{"formula": "perovskite CaTiO3 with 1 Sc for Ti and 1 interstitial H in 8 formula units", "case": "lowest arrangement found, stress-free, space group P1, pseudocubic axes a ≤ b ≤ c", "xc": "PBEsol on r²SCAN+rVV10 geometries", "remark": "not checked against measurements", "⟨Z*aa⟩ of Sc [e]": 4.96, "⟨Z*bb⟩ of Sc [e]": 4.62, "Born effective charge along c averaged over all Sc ions [e]": 4.89, "⟨Z*aa⟩ of O [e]": -2.98, "⟨Z*bb⟩ of O [e]": -2.83, "Born effective charge along c averaged over all O ions [e]": -2.85}